Calculated properties

Within DFT-HSE06, the N–N complex (N_{O}–N_{O}) in monoclinic ZrO2 (charge +3, spin 1/2, on the O site with 3 Zr at a mean 2.09 Å and the O site with 3 Zr at a mean 2.09 Å, about C1 symmetry, nucleus: Zr with 6 O at 2.04 to 2.26 Å and 1 N at 2.49 Å, 2.49 Å from the atom with the most spin) (remark: the isotropic part lacks core polarization) is found to have a Zr-91 spin-dipolar hyperfine constant A_dip (A∥ = A_iso + 2A_dip) of -3.16 MHz.